Simulation summary

| compound | space group | case | measured | method | remark | electron affinity (EA) [eV] |
|---|---|---|---|---|---|---|
| orthorhombic Sr₂CdAs₂ | Cmc2₁ | (100) facet, d_slab = 8.8 Å | - | DFT-PBEsol | - | 3.32 |
| rhombohedral In₂O₃ | R3̄ | (112̄0) facet, d_slab = 11.1 Å | In2O3 (Ia-3): electron affinity = 4.45 eV | HSE03 | - | 5.38 |
| tetragonal Cd₂OS | I4̄2d | (110) facet, d_slab = 3.9 Å | - | DFT (LDA) | - | 4.39 |
| NaMoF6 | Fm-3m | (001) surface, 8.3 Å film | - | DFT-r2SCAN | - | 5.58 |
| LiGaSi2O6 | C2/c | (001) surface, 5.0 Å film | - | DFT-r2SCAN | - | 4.00 |
| rhombohedral Sn₂SSe₃ | R3̄m | free-standing 2D crystal, 1L | - | MS-B86bl | - | 5.06 |
| orthorhombic BaSe₃ | Cmcm | (001) facet, d_slab = 14.6 Å | - | r2SCAN+D4 | - | 3.82 |
| TlCdSbCl6 | P312 | (11-20) surface, 10.2 Å film | - | DFT-HSE06 | - | 3.20 |
| orthorhombic LaCrS₃ | Pnma | (010) facet, d_slab = 5.7 Å | - | DFT-r2SCAN | - | 4.78 |
| orthorhombic YSI | Pmmn | free-standing 2D crystal, 2-layer | - | r2SCAN+D3(BJ)-ATM+SOC | - | 3.71 |
| In₇GaSe₈ | - | free-standing 2D crystal | - | DFT-PBEsol | doubtful | 4.31 |
| monoclinic Y₂NiF₈ | C2/m | (001) facet, d_slab = 8.6 Å | - | DFT-HSE06 | - | 1.60 |
| monoclinic Cs₂OsO₂F₄ | C2/m | (010) facet, d_slab = 12.6 Å | - | HSEsol+SOC | - | 3.48 |
| wolframite-type ScNbO₄ | - | (010) facet, d_slab = 5.7 Å | - | DFT (LDA) | - | 4.13 |
| rhombohedral GaAl₃PSb₃ | R3m | (112̄0) facet, d_slab = 4.2 Å | - | HSE03+SOC | doubtful: this k-mesh is coarse for a metal | 3.60 |
| rhombohedral In₃Ga₂PSb₄ | R3m | (112̄0) facet, d_slab = 4.4 Å | - | HSEsol | doubtful: this k-mesh is coarse for a metal | 3.66 |
| monoclinic BiGaO₃ | P2₁/c | (001) facet, d_slab = 15.1 Å | - | vdW-DF-C09 | - | 2.71 |
| monoclinic BaSrCrO₄ | P2₁/m | (010) facet, d_slab = 14.4 Å | - | DFT-HSE06 | - | 1.93 |
| monoclinic InAlPAs | Cm | (010) facet, d_slab = 10.2 Å | - | WC | - | 4.22 |
| Mn2GeI6 | - | sheet | - | DFT-HSE06 | - | 2.78 |
| SrO2 | Cmcm | (100) surface, 7.7 Å film | - | DFT (LDA) | - | 1.13 |
| In2Ga2S3Se | Cm | sheet, 1 layer | - | rev-vdW-DF2 | doubtful | 4.67 |
| 3R-ScAgO₂ | - | (112̄0) facet, d_slab = 9.6 Å | - | r2SCAN+D3(BJ) | - | 2.42 |
| trigonal MgPb₂S₂Se | P3̄m1 | (101̄0) facet, d_slab = 14.0 Å | - | DFT (LDA) | - | 4.34 |
| tetragonal Cd₃Zn₂Te₅ | I4̄m2 | (100) facet, d_slab = 6.7 Å | - | HISS | - | 3.37 |
| Ga5As4Sb | I-4 | (100) surface, 18.2 Å film | - | r2SCAN+D3(BJ)-ATM | - | 3.58 |
| hexagonal YSeF | P6₃/mmc | (101̄0) facet, d_slab = 3.5 Å | - | DFT-HSE06 | - | 3.21 |
| orthorhombic RbO₄Br | Pnma | (100) facet, d_slab = 14.1 Å | - | DFT-r2SCAN | - | 3.05 |
| RbGeO6I | P312 | (11-20) surface, 5.1 Å film | - | DFT-PBEsol | - | 4.76 |
| Pb2RuBiO6 | P21/c | (001) surface, 12.5 Å film | - | DFT-r2SCAN | not the ground state | 4.22 |
| RbK₄F₅ | - | slab model of the (110) surface, around 11 Å thick, {321} surface in the parent cubic setting, substitutional Cs on the outermost K sites | - | DFT-PBEsol | - | 0.85 |
| In2AlAsSb2 | I-4m2 | (100) surface, 6.6 Å film | - | DFT-HSE06 | - | 4.45 |